Simulation summary

Sc2InBN4 in P3m1 (at 8 GPa) was studied in PBEsol, where its lattice constant a equals 3.312 Å, its lattice constant c equals 10.19 Å, its density equals 4.660 g/cm³, its mean distance to the nearest neighbour equals 1.876 Å and its mean distance from the In site to its 4 nearest neighbours equals 2.095 Å.
ordered Zr0.75Hf0.25O2 in Amm2 (-0.75% biaxial strain in the (001) plane) was studied in PBEsol, where its lattice constant a equals 3.553 Å, its lattice constant b equals 7.103 Å, its lattice constant c equals 10.36 Å, its density equals 7.368 g/cm³, its mean distance to the nearest neighbour equals 2.064 Å and its shortest distance from O to its first shell of neighbours equals 2.053 Å.
Within PBEsol, Cd7HgS8 in Cm (-1% biaxial strain in the (010) plane) is found to have a lattice constant a of 13.33 Å, a lattice constant b of 8.363 Å, a lattice constant c of 7.088 Å, a density of 5.228 g/cm³, a mean distance to the nearest neighbour of 2.518 Å and a shortest distance from Hg to its first shell of neighbours of 2.539 Å.
Within PBEsol, CoNiCuAl3 in Pm is found to have a lattice constant a of 6.486 Å, a lattice constant b of 2.867 Å, a lattice constant c of 8.166 Å, a density of 6.069 g/cm³, a mean distance to the nearest neighbour of 2.469 Å and a β of the conventional cell of 109.2 °.
Within PBEsol, InGaN2 in P3m1 (at 3 GPa) is found to have a lattice constant a of 3.332 Å, a lattice constant c of 5.472 Å, a density of 6.711 g/cm³, a mean distance to the nearest neighbour of 1.981 Å, a shortest distance from Ga to its first shell of neighbours of 1.912 Å and a longest distance from Ga to its first shell of neighbours of 2.009 Å.
When unstrained NiSi2 (CaF2 type, Fm-3m) is measured, a = 5.393 Å. When unstrained NiSi2 (Fm-3m) is measured, the density is 4.83 g/cm³. NiSi2 in Fm-3m (+3% biaxial strain in the (111) plane) was studied in PBE, where its lattice constant a equals 5.516 Å, its density equals 4.554 g/cm³, its mean distance to the nearest neighbour equals 2.346 Å, its shortest distance from Ni to its first shell of neighbours equals 2.346 Å, its longest distance from Ni to its first shell of neighbours equals 2.403 Å and its strain normal to the (111) plane equals -2.115 %.
When Cu2S (chalcocite, monoclinic, P21/c) is measured, the density is 5.7 g/cm³. Cu2S in Pn-3m was studied in r2SCAN, where its lattice constant a equals 4.909 Å, its density equals 4.467 g/cm³ and its mean distance to the nearest neighbour equals 2.126 Å.
Within LDA, InGa3Al2N6 in Cm (+1.5% biaxial strain in the (001) plane) is found to have a lattice constant a of 11.94 Å, a lattice constant b of 3.232 Å, a lattice constant c of 7.500 Å, a density of 5.502 g/cm³, a mean distance to the nearest neighbour of 1.925 Å and a shortest distance from In to its first shell of neighbours of 2.089 Å.